{"formula": "gas-phase formation of SiF2(OCH3)2 and HF from SiF3OCH3 and CH3OH by protonolysis", "xc": "transition-state theory with Eckart tunneling on PBE0-D3(BJ)//ωB97X-D3(BJ)", "remark": "the same calculation in ωB97M-V missed its lab check on rates", "log10 k_HPL at 100 °C (k in cm³/molecule/s)": -25.8, "log10 k_HPL at 200 °C (k in cm³/molecule/s)": -23.5, "log10 k_HPL at 300 °C (k in cm³/molecule/s)": -22.0, "log10 k_HPL at 400 °C (k in cm³/molecule/s)": -20.9}
{"formula": "the gas-phase protolysis MoO(OH)Cl3 + H2O → MoO(OH)2Cl2 + HCl", "xc": "transition-state theory with Eckart tunneling on ωB97M-V//ωB97X-D3(BJ)", "remark": "this method missed its lab check on rates", "log10 k_HPL at 100 °C (k in cm³/molecule/s)": -14.5, "log10 k_HPL at 200 °C (k in cm³/molecule/s)": -14.4, "log10 k_HPL at 300 °C (k in cm³/molecule/s)": -14.4, "log10 k_HPL at 400 °C (k in cm³/molecule/s)": -14.3}
{"formula": "gas-phase formation of Hf(CH3S)I3 and HI from HfI4 and CH3SH by protonolysis", "xc": "transition-state theory with Eckart tunneling on PBE0-D3(BJ)//ωB97X-D3(BJ)", "remark": "the same calculation in ωB97M-V missed its lab check on rates", "log10 k_HPL at 100 °C (k in cm³/molecule/s)": -21.4, "log10 k_HPL at 200 °C (k in cm³/molecule/s)": -19.8, "log10 k_HPL at 300 °C (k in cm³/molecule/s)": -18.7, "log10 k_HPL at 400 °C (k in cm³/molecule/s)": -17.9}
{"formula": "gas-phase reaction HfCp2Cl2 + cyclo[OSiH2OSiH2OSiH2] → Hf(OSiH2OSiH2OSiH2(cyclo[CHCHCHCHCH]))CpCl2", "case": "second reactant: a molecular model of a siloxane ring of three Si; surface modeled: silica", "xc": "transition-state theory with Eckart tunneling on r2SCAN-D4//ωB97X-D3(BJ)", "remark": "not checked against measurements; another of the model's groups binds in the highest saddle, which may lie too low", "log10 k_HPL at 100 °C (k in cm³/molecule/s)": -36.9, "log10 k_HPL at 200 °C (k in cm³/molecule/s)": -32.5, "log10 k_HPL at 300 °C (k in cm³/molecule/s)": -29.6, "log10 k_HPL at 400 °C (k in cm³/molecule/s)": -27.5}
{"formula": "gas-phase formation of Ti(CH3O)4 and HF from Ti(CH3O)3F and CH3OH by protonolysis", "xc": "transition-state theory with Eckart tunneling on ωB97M-V//ωB97X-D3(BJ)", "remark": "this method missed its lab check on rates", "log10 k_HPL at 100 °C (k in cm³/molecule/s)": -17.9, "log10 k_HPL at 200 °C (k in cm³/molecule/s)": -17.2, "log10 k_HPL at 300 °C (k in cm³/molecule/s)": -16.7, "log10 k_HPL at 400 °C (k in cm³/molecule/s)": -16.3}